Calculated properties

Sc4Mn5RuSn2 (C2/m) / r2SCAN+rVV10 (remark: doubtful: it includes the strain energy of another functional's geometry) / energy of mixing ΔE_mix (reference states: Sc2Ru3Sn and Sc2Mn3Sn, both in space group P-3m1): -11.80 meV atom⁻¹